Computed values

orthorhombic Y-Ag-Ga compound Y₃Ag₂Ga₉ in Immm was studied in r2SCAN meta-GGA, where its net magnetization equals 0.00 μB per atom.